Computed values

Calculations on WMoPt₂ in Pmm2 with DFT (r2SCAN) (remark: metallic, and in good metals electrons carry most of the heat) yield a κe (Wiedemann–Franz, 300 K) of 41 W/(m·K), a Pugh ratio (K/G) of 2.00, a longitudinal wave speed cL of 5.31 km/s, a vt of 2.91 km/s, an average speed of sound of 3.24 km/s, a Debye temperature θD of 390 K and a theoretical minimum κL of 1.0 W/(m·K).
With DFT (r2SCAN), we obtain for Sc₃InO in Pmmm (remark: metallic, and in good metals electrons carry most of the heat) a κe (Wiedemann–Franz, 300 K) of 25 W/(m·K), a Pugh ratio (K/G) of 1.95, a longitudinal wave speed cL of 5.72 km/s, a vt of 3.16 km/s, an average speed of sound of 3.52 km/s, a Debye temperature θD of 400 K and a theoretical minimum κL of 0.97 W/(m·K).
With DFT (r2SCAN), we obtain for Hf₄C₂AsTe in P6̄m2 (remark: metallic, and in good metals electrons carry most of the heat) a κe (Wiedemann–Franz, 300 K) of 23 W/(m·K), a Pugh ratio (K/G) of 1.46, a longitudinal wave speed cL of 5.20 km/s, a vt of 3.11 km/s, an average speed of sound of 3.44 km/s, a Debye temperature θD of 402 K and a theoretical minimum κL of 0.97 W/(m·K).
Calculations on ScHfIrCu in F4̄3m with DFT (r2SCAN) (remark: metallic, and in good metals electrons carry most of the heat) yield a κe (Wiedemann–Franz, 300 K) of 20 W/(m·K), a Pugh ratio (K/G) of 2.91, a longitudinal wave speed cL of 4.43 km/s, a vt of 2.15 km/s, an average speed of sound of 2.42 km/s, a Debye temperature θD of 280 K and a theoretical minimum κL of 0.74 W/(m·K).